Calculated properties

formula & space group & method & formation energy per atom [eV/atom] \\
\hline
LaBeGa & P-6m2, hexagonal & r²SCAN & -0.4 \\
CaFeIn3O4 & Cm & r²SCAN & -1.7 \\